Simulation summary

compound & system & functional & remark & infrared intensity (per cell, summed over both in-plane directions) [km/mol] \\
\hline
(101) surface of α-cristobalite SiO$_{2}$ with 4.9 Q³ silanols/nm² & band of the C-C stretch of CH3 bonded to C (mixed with the rock of CH3 bonded to C; the lower in wavenumber of 2 such; 3 modes per cell) at the reacting site after the step O-H* + Hf(OEt)4 → O-Hf(OEt)3* + EtOH, in-plane cell area of 1.6 nm² & DFT-PBEsol & not checked against measurements; the product may have lower forms; rough, from few k-points & 140 \\